transition-state theory on r²SCAN+rVV10 run on amorphous SiO2 with 4.1×10¹⁴ OH/cm², tricarbonyl(trimethylenemethane)ruthenium adsorbed on a full inhibitor layer of HCOOH (bound by HCOOH + OH* → CHO2* + H2O; 4.1 per nm²), less one molecule per cell,, 1.45 nm² cell, gas at 10 Pa (remark: not checked against measurements; one patch of a glass that a learned potential made; the slab has a lower form; with estimated vibrations) finished: log10 θ_eq of the intact molecule at 250 °C, neglecting reactions = -8.7
transition-state theory on ωB97M-V//r²SCAN+rVV10 run on amorphous Al2O3 with 7.2 OH per nm², (2,4-dimethylpentadienyl)(ethylcyclopentadienyl)ruthenium adsorbed, 1.11 nm² cell, gas at 10 Pa (remark: not checked against measurements; one patch of a glass that a learned potential made; the slab has a lower form) finished: log10 θ_eq of the intact molecule at 250 °C, neglecting reactions = -2.4
transition-state theory on r²SCAN+rVV10 run on W (110), bare, MoF6 adsorbed on a full inhibitor layer of acetic acid (bound by AcOH → C2H3O2* + ½ H2; 7.4 per nm²), 1.48 nm² cell, gas at 10 Pa (remark: not checked against measurements; each molecule is taken to wait as the bound ion; the adsorbed precursor is ionized, so this holds only at about one per cell; with estimated vibrations) finished: log10 θ_eq of the intact molecule at 400 °C, neglecting reactions = -0.1
transition-state theory on optB88-vdW//r²SCAN+rVV10 run on bare Cu(100), HfCl4 adsorbed, 1.01 nm² cell, gas at 10 Pa (remark: not checked against measurements) finished: log10 θ_eq of the intact molecule at 250 °C, neglecting reactions = -2.8
transition-state theory on rev-vdW-DF2//r²SCAN+rVV10 run on amorphous Si3N4 film surface with NH2 and NH site densities of 4.3 and 4.3 nm⁻², respectively, MoO2Cl2 adsorbed on a full inhibitor layer of methanesulfonic acid (bound by MeSO3H + NH2* → CH3SO3* + NH3; 3.4 per nm²), 1.16 nm² cell, gas at 10 Pa (remark: not checked against measurements; one patch of a glass that a learned potential made; the slab has a lower form; with estimated vibrations) finished: log10 θ_eq of the intact molecule at 400 °C, neglecting reactions = -9.3
transition-state theory on optB88-vdW//r²SCAN+rVV10 run on O-covered TiN(111) (1 ML O in the sites the next N layer would occupy), 1/3 of the O carrying H, bis(cyclopentadienyl)ruthenium adsorbed, 0.93 nm² cell, gas at 10 Pa (remark: not checked against measurements) finished: log10 θ_eq of the intact molecule at 250 °C, neglecting reactions = -3.8
transition-state theory on rev-vdW-DF2//r²SCAN+rVV10 run on Mo (110), bare, MoO2Cl2 adsorbed on a full inhibitor layer of hexamethyldisilazane (bound by SiMe3(NHSiMe3) → SiC3H10N* + SiC3H9*; 1.3 per nm²), 1.54 nm² cell, gas at 10 Pa (remark: not checked against measurements; the adsorbed precursor is ionized, so this holds only at about one per cell; with estimated vibrations) finished: log10 θ_eq of the intact molecule at 400 °C, neglecting reactions = -9.5
transition-state theory on rev-vdW-DF2//r²SCAN+rVV10 run on amorphous HfO2 with 6.7×10¹⁴ OH/cm², (cyclopentadienyl)tris(dimethylamido)hafnium adsorbed on a full inhibitor layer of benzenethiol (bound by PhSH + OH* → C6H5S* + H2O; 4.2 per nm²), 1.19 nm² cell, gas at 10 Pa (remark: not checked against measurements; one patch of a glass that a learned potential made; with estimated vibrations) finished: log10 θ_eq of the intact molecule at 250 °C, neglecting reactions = -9.0
transition-state theory on optB88-vdW//r²SCAN+rVV10 run on hydroxylated monoclinic ZrO2(-111), with 4.5 bridging OH per nm², HfCl4 adsorbed on a full inhibitor layer of bis(dimethylamino)dimethylsilane (bound by SiMe2(NMe2)2 + H* → SiC4H12N* + C2H7N; 2.3 per nm²), less one molecule per cell,, 1.33 nm² cell, gas at 10 Pa (remark: not checked against measurements; with estimated vibrations) finished: log10 θ_eq of the intact molecule at 250 °C, neglecting reactions = 0.0
transition-state theory on rev-vdW-DF2//r²SCAN+rVV10 run on bare Co(0001), tetrakis(dimethylamido)hafnium adsorbed on a full inhibitor layer of aniline (bound by aniline → C6H6N* + ½ H2; 2.0 per nm²), 1.47 nm² cell, gas at 10 Pa (remark: not checked against measurements; the inhibitors move aside, over an unknown barrier; with estimated vibrations) finished: log10 θ_eq of the intact molecule at 250 °C, neglecting reactions = -6.8
transition-state theory on r²SCAN+rVV10 run on bare Ru(0001), RuO4 adsorbed on a full inhibitor layer of trimethoxy(propyl)silane (bound by Si(nPr)(OMe)3 → SiC6H15O3* + ½ H2; 1.9 per nm²), less one molecule per cell,, 1.57 nm² cell, gas at 10 Pa (remark: not checked against measurements; with estimated vibrations) finished: log10 θ_eq of the intact molecule at 250 °C, neglecting reactions = 0.0